DFT results

## monoclinic indium aluminum telluride InAlTe3 (space group Cc, no. 9)
r2SCAN+rVV10 results
net magnetic moment μ: 0.0 Bohr magnetons per atom